DFT results

amorphous Ga33.7Zn7.9O58.4 was studied in r2SCAN+rVV10 (remark: a learned potential made the glass), where its mass per unit volume equals 5.197 g/cm3, its modulus of elasticity equals 105 GPa, its cation coordination number (mean) equals 4.46, its average bond length equals 1.907 angstrom and its formation energy per atom equals -1.93 eV atom⁻¹.
amorphous GeSbSe (atomic ratio Ge:Sb:Se = 10:11:79) was studied in r²SCAN (remark: a learned potential made the glass), where its static dielectric constant ε_0 equals 12.9.
Within a learned potential, amorphous As2Se3 is found to have a density (d) of 4.254 g/cm3, an atomic number density ρ_0 of 33.12 atoms/nm³ and an average coordination of 2.407.
Within r2SCAN with HSE06's shift, amorphous Hf22.4Mg6.2Ta5.9O65.6 (remark: a learned potential made the glass) is found to have a calculated Tauc band gap of 5.17 eV and a refractive index n at λ = 633 nm of 2.050.
Within r2SCAN+rVV10, amorphous Si66H34 at 2.132 g/cm³ (remark: a learned potential made the glass) is found to have a modulus of elasticity of 81.0 GPa, a mean coordination number ⟨r⟩ of 4.01, an average bond length of 2.323 angstrom, a formation energy per atom of 0.212 eV atom⁻¹ and a P of 4.5 GPa.
amorphous GeSbS (atomic ratio Ge:Sb:S = 32:33:35) was studied in r2SCAN with HSE06's shift (remark: a learned potential made the glass), where its refractive index n at λ = 1550 nm equals 4.196.
amorphous Si62P23Zn15 oxide was studied in r2SCAN with HSE06's shift (remark: a learned potential made the glass), where its calculated Tauc band gap equals 5.96 eV and its refractive index n at λ = 633 nm equals 1.508.
Within r2SCAN+rVV10, amorphous Sn16.1In9.4Zr9.4O65.1 (remark: a learned potential made the glass) is found to have a mass per unit volume of 6.302 g/cm3, a modulus of elasticity of 129 GPa, a cation coordination number (mean) of 6.00, an average bond length of 2.114 angstrom and a formation energy per atom of -2.29 eV atom⁻¹.